DFT results

an O vacancy with added N near the interface of amorphous Al2O3 on amorphous InGaZnO4, 0.6 Å into the amorphous Al2O3 from interface 1; DFT-r2SCAN (remark: one site in one model; a lower structure may be missing; the passivant doesn't stay bonded at the defect; includes a wider rearrangement of the stack; an unsure charge correction; its depth differs with its charge; not checked against measurements); passivation reaction energy (negative if exothermic) exchanging atoms with N2 molecules (Fermi level at mid-gap of amorphous InGaZnO4) 2.44 eV; passivation reaction energy (negative if exothermic) from NH3, releasing 3/2 H2 (Fermi level at mid-gap of amorphous InGaZnO4) 3.43 eV
oxygen vacancy with an added nitrogen atom near the interface of monoclinic HfO2(001) deposited on amorphous SiO2, 0.5 Å into the monoclinic HfO2 from interface 2; DFT-r2SCAN (remark: one site in one model; includes a wider rearrangement of the stack; not checked against measurements); passivation reaction energy (negative if exothermic) exchanging atoms with N2 molecules (Fermi level at mid-gap of monoclinic HfO2) -1.59 eV; passivation reaction energy (negative if exothermic) from NH3, releasing 3/2 H2 (Fermi level at mid-gap of monoclinic HfO2) -0.60 eV
O vacancy with one extra N atom near the interface between (001)-oriented bixbyite In2O3 and an amorphous Al2O3 overlayer, 4.7 Å into the bixbyite In2O3 from interface 1; DFT-HSE06 (remark: one site in one model; the defect moves or rebonds away from this site; includes a wider rearrangement of the stack; not checked against measurements); passivation reaction energy (negative if exothermic) exchanging atoms with N2 molecules (Fermi level at mid-gap of bixbyite In2O3) 2.77 eV
missing O atom with N added, near the boundary of amorphous Al2O3 on amorphous InGa3Zn2O8, 0.8 Å into the amorphous InGa3Zn2O8 from interface 2; DFT-r2SCAN (remark: one site in one model; a lower structure may be missing; the passivant doesn't stay bonded at the defect; includes a wider rearrangement of the stack; an unsure charge correction; not checked against measurements); passivation reaction energy (negative if exothermic) exchanging atoms with N2 molecules (Fermi level at mid-gap of amorphous InGa3Zn2O8) 2.48 eV; passivation reaction energy (negative if exothermic) from NH3, releasing 3/2 H2 (Fermi level at mid-gap of amorphous InGa3Zn2O8) 3.47 eV
missing O atom with N added, near the boundary of amorphous HfO2 on amorphous InGa3Zn2O8, 5.8 Å into the amorphous HfO2 from interface 1; DFT-HSE06 (remark: one site in one model; a lower structure may be missing; includes a wider rearrangement of the stack; not checked against measurements); passivation reaction energy (negative if exothermic) exchanging atoms with N2 molecules (Fermi level at mid-gap of amorphous InGa3Zn2O8) 0.40 eV; passivation reaction energy (negative if exothermic) from NH3, releasing 3/2 H2 (Fermi level at mid-gap of amorphous InGa3Zn2O8) 1.51 eV
oxygen-vacancy–nitrogen complex near the amorphous SiO2/amorphous InGaZnO4 interface (model no. 2), 2.3 Å into the amorphous InGaZnO4 from interface 1; HISS (remark: one site in one model; the defect moves or rebonds away from this site; an unsure charge correction; a lower structure may be missing; not checked against measurements); passivation reaction energy (negative if exothermic) exchanging atoms with N2 molecules (Fermi level at mid-gap of amorphous InGaZnO4) 1.71 eV; passivation reaction energy (negative if exothermic) from NH3, releasing 3/2 H2 (Fermi level at mid-gap of amorphous InGaZnO4) 2.94 eV
an O vacancy with added N near the interface of amorphous HfO2 on amorphous In3GaZn2O8, 0.5 Å into the amorphous In3GaZn2O8 from interface 1; DFT-HSE06 (remark: one site in one model; a lower structure may be missing; the passivant doesn't stay bonded at the defect; includes a wider rearrangement of the stack; not checked against measurements); passivation reaction energy (negative if exothermic) exchanging atoms with N2 molecules (Fermi level at mid-gap of amorphous In3GaZn2O8) 0.26 eV; passivation reaction energy (negative if exothermic) from NH3, releasing 3/2 H2 (Fermi level at mid-gap of amorphous In3GaZn2O8) 1.37 eV